{"formula": "GaAs", "sg": "F-43m", "case": "Ga on As's site at the Ga core of the perfect 60° dislocation, Burgers vector 1/2⟨110⟩, line along ⟨110⟩, glide plane (111), core structure: glide set, with a 5/7 ring and a single period, one defect per 16.0 Å of line", "xc": "DFT (r2SCAN)", "remark": "this method missed its lab check in Si", "binding energy to the dislocation (positive if they attract, charge 0) [eV]": 1.12}